Simulation summary

WO3 (tungsten(VI) oxide) (P2_1/c), interstitial Pd (Pd_i) by DD-RSH-CAM (remark: this charge state isn't settled) -> distance from the Pd atom to its nearest neighbour, O (charge +4) 1.90 Å, distance from the Pd atom to its nearest neighbour, O (charge +3) 1.94 Å, distance from the Pd atom to its nearest neighbour, O (charge +2) 2.01 Å, distance from the Pd atom to its nearest neighbour, O (charge +1) 2.27 Å, distance from the Pd atom to its nearest neighbour, O (charge -1) 2.23 Å, distance from the Pd atom to its nearest neighbour, O (charge -2) 2.20 Å
tetragonal PbTiO3 (P4mm), Pd on Ti's site by DD-RSH-CAM -> distance from the Pd atom to its nearest neighbour, O (charge 0) 1.90 Å, displacement of the Pd atom from the lattice site (charge 0) 0.34 Å, distance from the Pd atom to its nearest neighbour, O (charge -1) 2.01 Å, displacement of the Pd atom from the lattice site (charge -1) 0.18 Å, distance from the Pd atom to its nearest neighbour, O (charge -2) 2.02 Å, displacement of the Pd atom from the lattice site (charge -2) 0.25 Å
ferroelectric lithium tantalate (R3c), Pd-on-Ta substitution (Pd_Ta) by r²SCAN -> distance from the Pd atom to its nearest neighbour, O (charge -1) 2.00 Å, displacement of the Pd atom from the lattice site (charge -1) 0.11 Å, distance from the Pd atom to its nearest neighbour, O (charge -2) 2.02 Å, displacement of the Pd atom from the lattice site (charge -2) 0.11 Å, distance from the Pd atom to its nearest neighbour, O (charge -3) 2.14 Å, displacement of the Pd atom from the lattice site (charge -3) 0.11 Å
ceria (CeO2) (Fm-3m), interstitial Pd by HSE06 (remark: this charge state isn't settled) -> distance from the Pd atom to its nearest neighbour, O (charge +6) 1.96 Å, distance from the Pd atom to its nearest neighbour, O (charge -2) 2.46 Å